We ran PBEsol on Ti4N3 [I4/mmm, no. 139] and found that its c33 is 459.4 GPa, its c44 is 143.2 GPa and its Poisson's ratio from the Hill-averaged bulk and shear moduli is 0.275. We ran rVV10 on Co2NbTe3 [P21/m, no. 11] and found that its near-Fermi-level density of states (DOS, window half-width ≈ 0.4 eV) is 0.772 states/eV per atom, its DOS spin polarization near EF is -32.80 % and its largest atomic spin magnetic moment is 1.252 μB. We ran HSE06 on In4Ga2SbP5 [C2/m] and found that its atomic volume is 20.5 Å³ per atom. When the (100) facet of Ag5Zr [C2/m, no. 12] (film 13.1 angstroms in thickness) is calculated with r2SCAN, the surface energy per unit area is 1.21 J/m². We ran HSE06 on a substitutional cobalt impurity at the niobium site (CoNb) in Nb3Se4 [P63/m, no. 176] (site fraction 1/12) and found that its near-Fermi-level density of states (DOS, window half-width ≈ 0.4 eV) is 0.261 states/eV per atom, its DOS spin polarization near EF is 7.51 %, its net spin magnetisation per cell is 1.493 μB and its largest atomic spin magnetic moment is 2.015 μB. When the (110) facet of Cu2RuY8 [C2/m, no. 12] (film 9.6 angstroms in thickness) is calculated with HISS, the vacuum work function is 2.97 eV. When Ga3In5P4As4 [P3m1, no. 156] is calculated with r2SCAN (remark: doubtful: the cell may not be fully relaxed), the calculated widest band gap in the vicinity of the Fermi level is 0.475 eV and the calculated ε(lowest unoccupied) − ε(highest occupied) is 0.475 eV. When the (11-20) facet of Cd2RbCsP2 [P-3m1, no. 164] (film 6.6 angstroms in thickness) is calculated with HISS, the calculated direct band gap is 1.532 eV. When a substitutional titanium impurity at the hafnium site (TiHf) in HfAg2Cs2Se4 [C222, no. 21] (site fraction 1/4) is calculated with r2SCAN, the ΔE_sub is 0.42 eV. We ran LDA (VWN) on a substitutional niobium impurity at the cadmium site (NbCd) in wurtzite cadmium selenide (25% Nb substitution) (remark: doubtful: the moment doesn't fit the electron count, so bands are partly filled on this k-mesh) and found that its net spin magnetisation per cell is 2.365 μB and its largest atomic spin magnetic moment is 1.368 μB. When InNb4C2P [P-6m2, no. 187] is calculated with SevenNet-0 (machine-learned potential), the wavenumber of the lowest-lying optical phonon at the Brillouin zone centre (negative if imaginary) is 55.53 cm^-1. We ran r²SCAN+D4 on Se substituting for S (site 6 of 8) in CdZn7S8 [Pm] (1 in 16) and found that its ΔE_sub is 0.48 eV. We ran r2SCAN on a neutral carbon interstitial defect (C_i) in Bi3In4 [R-3, no. 148] (28-site supercell) and found that its largest displacement of a host atom is 0.639 angstrom. When Bi2HgRb2Cs2 [R-3m, no. 166] is calculated with PBEsol, the c13 is 5.88 GPa, the c33 is 26.11 GPa, the c44 is 1.98 GPa and the Poisson's ratio from the Hill-averaged bulk and shear moduli is 0.332. When the (100) surface of MgHgSe2 [Pna21] (3.7 Å film) is calculated with HSE06, the conduction band minimum below the vacuum level is 3.55 eV. We ran SCAN+rVV10 on AuNi2Hf2 [P4/mbm, no. 127] and found that its near-Fermi-level density of states (DOS, window half-width ≈ 0.4 eV) is 0.554 states/eV per atom.